Calculated properties

* Na2ZnSn2S6 (No. 43): r2SCAN+rVV10 electron effective mass along a 0.23 m₀, electron mass parallel to the c-axis 0.35 m₀, conduction-band effective mass along b 0.49 m₀